Calculated properties

SnGe3S2Se2 in R3m (at 6 GPa) was studied in r2SCAN meta-GGA, where its lowest Γ-point phonon frequency excluding acoustic modes (imaginary reported as negative) equals 57.12 cm-1.

Within optB88-vdW, Ga<sub>5</sub>InP<sub>5</sub>Sb in P3m1 is found to have an atomic volume of 23.6 Å^3/atom.